DFT results

According to TASK, a Ga vacancy near the Al2O3/In0.5Ga0.5As(001) (As-terminated) interface (5.4 Å from interface 2 on the In0.5Ga0.5As side, lower As-terminated In0.5Ga0.5As (001) abutting Al2O3, 4×As coordination) (remark: one site in one model; the defect moves or rebonds away from this site; includes a wider rearrangement of the stack; the same calculation in HSE06 missed its lab check) has an effective correlation energy U (charge -1) of 0.73 eV and an effective correlation energy U (charge -2) of -0.25 eV.
At the HISS level, an O vacancy near the interface of amorphous ZrO2 on amorphous SiO2 (1.4 Å into the amorphous SiO2 from interface 2, at a site bonded to 2 Si + 1 Zr) (remark: one site in one model; the same calculation in HSE06 missed its lab check) shows an effective correlation energy U (charge +1) of -1.08 eV.
At the HSE06 level, an N vacancy near the interface of SiO2 on GaN(1-100) (1.7 Å into the GaN from interface 1, at a site bonded to 4 Ga) (remark: one site in one model; includes a wider rearrangement of the stack; this method missed its lab check) shows an effective correlation energy U (charge -1) of 1.28 eV and an effective correlation energy U (charge -2) of 0.24 eV.
At the HSE06 level, interstitial O near the interface in model 2 of a-SiO2 on a-InGaZnO4 (d = 5.2 Å from interface 2 into a-InGaZnO4, bonding: 1 O (q = +2), 1 Si + 2 Zn (q = -2)) (remark: one site in one model; the defect moves or rebonds away from this site; its depth differs with its charge; this method missed its lab check) shows an effective correlation energy U (charge +1) of 0.50 eV, an effective correlation energy U (charge 0) of 0.61 eV and an effective correlation energy U (charge -1) of -0.34 eV.
At the r2SCAN level, an Al vacancy near the interface of Al2O3 on Al0.25Ga0.75N(0001) (0.8 Å into the Al0.25Ga0.75N from interface 1, the Ga face, (0001), of Al0.25Ga0.75N against Al2O3, at a site bonded to 3 N + 1 O) (remark: one site in one model; the defect moves or rebonds away from this site; includes a wider rearrangement of the stack; not converged with the cell's size; the same calculation in HSE06 missed its lab check) shows an effective correlation energy U (charge +3) of 1.30 eV and an effective correlation energy U (charge +2) of 0.18 eV.
According to TASK, an As vacancy near the interface of HfO2 on Ga-terminated GaAs(001) (4.7 Å into the GaAs from interface 1, the upper cation-terminated (001) face of GaAs against HfO2, at a site bonded to 4 Ga) (remark: one site in one model; the same calculation in HSE06 missed its lab check) has an effective correlation energy U (charge +2) of -0.38 eV and an effective correlation energy U (charge +1) of 1.20 eV.
According to HISS, an O vacancy near the interface of HfO2 on GaN(0001) (1.5 Å into the amorphous HfO2 from interface 2, the N face, (000-1), of GaN against HfO2, at a site bonded to 3 Hf) (remark: one site in one model; the defect moves or rebonds away from this site; the same calculation in HSE06 missed its lab check) has an effective correlation energy U (charge 0) of 1.48 eV and an effective correlation energy U (charge -1) of 0.36 eV.
At the TASK level, an N vacancy near the interface of SiO2 on Si3N4 (model 2) (interface 2, depth 0.4 Å into a-SiO2, 3 silicon neighbors) (remark: one site in one model; includes a wider rearrangement of the stack; the defect moves or rebonds away from this site; the same calculation in HSE06 missed its lab check) shows an effective correlation energy U (charge 0) of -1.10 eV.